## Hf₃CN₂ (C2/m)
TPSS results
remark: doubtful: it includes the strain energy of another functional's geometry
energy per atom referenced to the C2/m-ordered phase with 50% unlike pairs: 9.608 meV atom⁻¹